compound; case; theory; remark; result
4H-SiC; B replacing C adjacent to Ge replacing Si, 4H polytype, charge -1, on the C site with 4 Si at 1.89 Å and the Si site with 4 C at 1.89 to 1.90 Å, atom: Ge with 1 B at 1.95 Å and 3 C at 1.97 to 1.98 Å, part of the defect; r2SCAN ΔSCF; such values missed their lab check; "Ge 2p core-level shift with respect to Ge_Si in the 0 charge state -1.08 eV; initial-state contribution to the Ge 2p core-level shift relative to substitutional Ge on the Si site in charge state 0 -0.98 eV; final-state contribution to the Ge 2p core-level shift relative to Ge on the Si site in charge state 0 -0.10 eV"
(100)-oriented LiF surface; ligand transfer F* + HBr → Br* + HF, which hands Br to a top Li atom (originally bonded to 5 F), 1.18 nm² slab cell; HSE06-D3(BJ)//r2SCAN+rVV10; not checked against measurements; "ΔE_ads before reaction (negative if bound) -0.39 eV; ΔE_rxn (separated reactants → separated products) 0.06 eV; energy of the adsorbed product state with respect to the separated reactants -0.30 eV; desorption energy of the volatile product 0.37 eV"
bare Au(111); ordered monolayer of the alkyne C6H10 (R-C≡CH → RCC* + ½ H2, R = butyl), 3.92 molecules per nm², 2 per cell; rev-vdW-DF2; "not checked against measurements; without the herringbone reconstruction"; "grafting energy per molecule from the vapour onto the ungrafted surface (favourable when negative) -0.13 eV; ΔE_rxn per unit area (vs uncoated surface + gas, negative if exothermic) -0.5 eV/nm²; substrate workfunction (WF) before SAM deposition 5.50 eV"
CHCHCC* fragmentation step giving CHCC* + CH* on a Ti₅Si₃(0001) slab with an Si/Ti mixed termination; -; optB88-vdW//rev-vdW-DF2; "not checked against measurements; the program warned about an electronic state"; reaction energy E_rxn, non-interacting separate adsorbates -0.70 eV
hexagonal GaN; Na replacing Ga, 1 × 10^20 defects per cm^3, each with charge +1 and 3 unpaired electrons, no phonon scattering by free carriers; r2SCAN + T-matrix and Boltzmann transport; "this method missed its lab check on dopants that give free carriers; the defect's scattering is probably a little low; leaves out scattering by the defect's spin or reorientation; the change in the bonds probably reaches beyond the atoms calculated; sensitive to a small gap between the defect's levels"; "mean inverse phonon lifetime at 1 THz from defect-induced force-constant changes alone 0.48 ns⁻¹; mean inverse phonon lifetime at 1.5 THz from defect-induced force-constant changes alone 2.9 ns⁻¹; mean inverse phonon lifetime at 2 THz from defect-induced force-constant changes alone 13 ns⁻¹; mean inverse phonon lifetime at 3 THz from defect-induced force-constant changes alone 220 ns⁻¹; mean inverse phonon lifetime at 4 THz from defect-induced force-constant changes alone 92 ns⁻¹; mean inverse phonon lifetime at 6 THz from defect-induced force-constant changes alone 100 ns⁻¹"
amorphous Ga-Zn oxide (Ga:Zn = 2:1); Ga atom (bonded to 4 O at 1.82 to 1.96 Å), defect-free, quenched sample 3; r²SCAN; "such values missed their lab check; a learned potential made the glass"; "⁷¹Ga quadrupole coupling constant (C_Q) 18.1 MHz; ηQ 0.81"
a-InGaZnO₄ (cooling rate 270 K/ps); "Ga atom (neighbours O at 1.88, 1.88, 1.92 and 2.05 Å; H at 1.68 Å; nearest metal Zn at 3.12 Å; 1.68 Å from the defect) at an O vacancy with one H 2.3 Å away (charge -1; as H on metal; the missing O was bonded to 2 In and 2 Zn; the metals nearest to the vacant site are Zn at 1.6 Å, In at 1.8 Å, Zn at 1.9 Å, In at 2.3 Å and Ga at 3.4 Å)"; r2SCAN ΔSCF; "not checked against measurements; a learned potential made the glass; it may ionize in a larger cell; metals trap two of the electrons, and in HSE06 such forms are almost never as stable as charge +1; without the cell's charged background, about 0.2 eV higher per unit of positive charge"; EB(Ga 2p) − ⟨EB(Ga 2p, defect-free film)⟩ -0.37 eV
bilayer of GaSe-type GaInSe2 (Se-Ga-In-Se from the bottom) on GaSe-type GaInSe2 (Se-In-Ga-Se from the bottom) sliding from AbbA BaaB to AbbA CbbC stacking; site letters run upward through the stack, cations lowercase and anions uppercase; LDA; "not checked against measurements; the LDA lacks long-range dispersion"; interlayer binding energy (in AbbA CbbC stacking) 10.00 meV/Å²